the reaction CO2* → CO* + O* on Mo(321) precovered with 9.0 CO per nm², 1.11 nm² cell
functional: rev-vdW-DF2
remark: this method missed its lab check on clean surfaces' barriers; the surface itself rearranges; the layer rearranges into a lower form than its reference; the layer rearranges into a higher form than its reference, and a lower one may exist; the layer has a lower arrangement that the search missed; the barrier may be far too high, as the path may not begin at the reactant's lowest pose; the search may have missed a lower arrangement of the layer
activation energy of the reverse reaction from the separately adsorbed products: 1.49 eV

the reaction Si2H6* → SiH3SiH2* + H* on Ru/Si-terminated CsCl-type RuSi(110) precovered with 3.1 PF3 per nm², 0.97 nm² cell
functional: optB88-vdW//rev-vdW-DF2
remark: the same calculation in rev-vdW-DF2 missed its lab check on clean surfaces' barriers; an adsorbate has partly split
activation energy of the reverse reaction from the separately adsorbed products: 0.94 eV

surface reaction HCHO_ads → HCO_ads + H_ads on Ru(0001) with 2.9 × 10¹⁴ cm⁻² of preadsorbed CH₂CHCH₂, A = 1.02 nm²
functional: RPBE//rev-vdW-DF2
remark: an adsorbed state may be short-lived
activation energy of the reverse reaction from the separately adsorbed products: 0.43 eV

SiH₄* + Cl* → SiH₃* + HCl* at the Si-terminated (111) facet of NiSi₂ with 9.5 Cl per nm² already preadsorbed, A = 1.15 nm²
functional: optB88-vdW//rev-vdW-DF2
remark: the same calculation in rev-vdW-DF2 missed its lab check on clean surfaces' barriers; the surface itself rearranges; the layer rearranges into a higher form than its reference, and a lower one may exist; the barrier may be too high, as the path starts above the reactants' lowest state
activation energy of the reverse reaction from the separately adsorbed products: 2.34 eV

Si₃H₈* + Br* → SiH₃SiH₂SiH₂* + HBr* at the Si-terminated (110) facet of Mo₃Si with 7.4 Br per nm² already preadsorbed, A = 1.35 nm²
functional: rev-vdW-DF2
remark: this method missed its lab check on clean surfaces' barriers; the barrier may be too high, as the path starts above the reactants' lowest state; the layer rearranges into a higher form than its reference, and a lower one may exist
activation energy of the reverse reaction from the separately adsorbed products: 1.79 eV

the reaction H2* + Cl* → HCl* + H* on Al-terminated RuAl(100) precovered with 5.6 Cl per nm², 1.07 nm² cell
functional: r2SCAN+rVV10//rev-vdW-DF2
remark: the same calculation in rev-vdW-DF2 missed its lab check on clean surfaces' barriers; an adsorbed state may be short-lived; the search may have missed a lower arrangement of the layer
activation energy of the reverse reaction from the separately adsorbed products: 0.80 eV

H loss from SiH₃Cl* to give SiH₂Cl* and H* on the Si-terminated (112) facet of tetragonal-phase MoSi₂ already carrying 6.5 Br adatoms per nm², A = 1.24 nm²
functional: r2SCAN+rVV10//rev-vdW-DF2
remark: the same calculation in rev-vdW-DF2 missed its lab check on clean surfaces' barriers; the surface itself rearranges; the layer rearranges into a higher form than its reference, and a lower one may exist; the layer has a lower arrangement that the search missed; the barrier may be too high, as the path starts above the reactants' lowest state
activation energy of the reverse reaction from the separately adsorbed products: 0.92 eV

dissociation of adsorbed SiH₂I₂ into adsorbed SiH₂I and adsorbed I on Ni-terminated δ-Ni₂Si(100), axes ordered b < a < c, at a CO precoverage of 5.7 nm⁻², A = 1.05 nm²
functional: rev-vdW-DF2
remark: this method missed its lab check on clean surfaces' barriers; the layer rearranges into a higher form than its reference, and a lower one may exist
activation energy of the reverse reaction from the separately adsorbed products: 1.18 eV
ETS relative to the gas-phase reactant: -1.14 eV
transition-state energy relative to that on the clean surface, both referenced to the gas phase: 1.19 eV

Si₂H₆(ads) → SiH₃SiH₂(ads) + H(ads) on Si-terminated NbSi₂(101̄2), N(CH₃)₂-precovered at 3.9 nm⁻², A = 1.53 nm²
functional: optB88-vdW//rev-vdW-DF2
remark: the same calculation in rev-vdW-DF2 missed its lab check on clean surfaces' barriers; the surface itself rearranges; the layer rearranges into a higher form than its reference, and a lower one may exist; an adsorbed state may be short-lived
activation energy of the reverse reaction from the separately adsorbed products: 0.90 eV

fragmentation of adsorbed SiHCl₃ into adsorbed SiHCl₂ and one chlorine adatom on the Si-terminated (112) face of tetragonal WSi₂ with silicon predeposited at an areal density of 14.5 atoms/nm², A = 1.24 nm²
functional: optB88-vdW//rev-vdW-DF2
remark: the same calculation in rev-vdW-DF2 missed its lab check on clean surfaces' barriers; the surface itself rearranges; an adsorbed state may be short-lived; the search may have missed a lower arrangement of the layer; the saddle is mainly another motion than the bond's breaking
activation energy of the reverse reaction from the separately adsorbed products: 1.91 eV

HI* → H* + I* on Si-terminated TaSi₂(101̄2) with 6.5 I/nm² preadsorbed, A = 1.53 nm²
functional: rev-vdW-DF2
remark: this method missed its lab check on clean surfaces' barriers; the surface itself rearranges; the barrier may be too high, as the path starts above the reactants' lowest state; the layer rearranges into a higher form than its reference, and a lower one may exist; the search may have missed a lower arrangement of the layer
activation energy of the reverse reaction from the separately adsorbed products: 1.05 eV

HCOOH* dissociation into CHOH* + O* on the Ir(211) surface at an acac coverage of 1.6 nm⁻², 1.82 nm² cell, acac: acetylacetonate
functional: rev-vdW-DF2
remark: this method missed its lab check on clean surfaces' barriers; the layer has a lower arrangement that the search missed; counts from the reactant's rearranged layer; the top may be too high, as its layer is in a higher form than the reactant's; the search may have missed a lower arrangement of the layer
activation energy of the reverse reaction from the separately adsorbed products: 1.37 eV

SiH₃CH₃* → CH₃* + SiH₃* over CoSi(100) terminated by Co and Si, iPr-amd precoverage 1.3 nm⁻², 1.56 nm² cell, iPr-amd: N,N'-diisopropylacetamidinate
functional: optB88-vdW//rev-vdW-DF2
remark: the same calculation in rev-vdW-DF2 missed its lab check on clean surfaces' barriers; the barrier may be too high, as the path starts above the reactants' lowest state
activation energy of the reverse reaction from the separately adsorbed products: 1.16 eV
ETS relative to the gas-phase reactant: 0.00 eV

reaction H2* → 2 H* on Al/Sc-terminated Al3Sc(111) precovered with 16.4 Al per nm², A = 1.16 nm²
functional: RPBE//rev-vdW-DF2
remark: the surface itself rearranges
activation energy of the reverse reaction from the separately adsorbed products: 1.47 eV

Si₂H₆* + Cl* → SiH₃SiH₂* + HCl* at the Si-terminated (111) facet of CoSi₂ with 9.0 Cl per nm² already preadsorbed, A = 1.12 nm²
functional: r2SCAN+rVV10//rev-vdW-DF2
remark: the same calculation in rev-vdW-DF2 missed its lab check on clean surfaces' barriers; the surface itself rearranges; the layer rearranges into a higher form than its reference, and a lower one may exist; an adsorbed state may be short-lived; the barrier may be too high, as the path starts above the reactants' lowest state; may include a further rebuilding of the surface
activation energy of the reverse reaction from the separately adsorbed products: 2.08 eV